First-principles data

Calculations on a surface O atom (bonded to 2 Hf, and to B of the adsorbate; 0.2 Å below the adsorbate-free surface's top heavy atom) beside intact adsorbed BF3 on fluorinated m-HfO₂(001) with 7.6 bridging F/nm² (coverage 0.95 per nm²) with HSE06 ΔSCF on r2SCAN+rVV10 geometries (remark: its lab check passed, but had no case like this; one of several forms of this termination; the surface is metastable, as it has a lower form) yield an O 1s binding energy (referenced to the vacuum level of the adsorbate-free surface, calibrated to one measured line) of 537.55 eV and a ΔBE(O 1s) vs. the substrate peak of 1.07 eV.
With r2SCAN+rVV10, we obtain for the etch step (*F)(*O)3ZnF → the surface without it + ZnF2(g) (ZnF2 leaving; once the site has reacted with 2 HF) on ZnO(101̄0) (wurtzite, P6_3mc, clean surface) (1.34 nm² cell) (remark: it's only for a move to another site; the saddle may be that of another motion) a zero-point correction to the activation barrier of -0.01 eV.
With LAK on r2SCAN geometries, we obtain for an O atom (neighbours Ga at 1.89 Å (which has 3 O), Zn at 2.01 Å (4 O), Zn at 2.03 Å (4 O), Zn at 2.03 Å (4 O); 3.18 Å from the defect) at an O vacancy holding one H (charge 0; as H on metal; the missing O was bonded to 2 Ga and 1 Zn; nearest metals Ga at 1.8 Å, Ga at 1.8 Å, Zn at 1.9 Å, Zn at 3.3 Å and Zn at 3.4 Å) in amorphous Ga-Zn mixed oxide with a molar Ga-to-Zn ratio of 1:5 (remark: a learned potential made the glass; it may ionize in a larger cell; this form is never the stable one in HSE06) a s-orbital spin population in the atom's PAW sphere of 0.005 electrons and a p component of the local spin magnetization in the PAW sphere of 0.053 electrons.
Calculations on an O atom (bonded to 1 P at 1.61 Å and 1 Si at 1.64 Å with an angle of 140°; bonded to the added P; 0.8 Å into the amorphous SiO2 from the interface) at a Ge dangling bond (backed by two Ge and one O) with P in place of the Ge (charge 0; 0.6 Å into the Ge from the interface) in a stack of Ge(001)–SiO₂ interface with PBEsol ΔSCF on HSE06 geometries (remark: atoms' shifts narrowly missed their lab check; one small model of the interface) yield an O 1s BE shift (reference: mean peak position inside the amorphous SiO₂, defect absent) of -0.40 eV, an O 1s core-level shift in the initial-state approximation, relative to the average for atoms inside the amorphous SiO₂ in the absence of the defect of 0.94 eV and a total minus initial-state O 1s BE shift, both measured from the mean line inside the amorphous SiO₂ with the defect absent of -1.34 eV.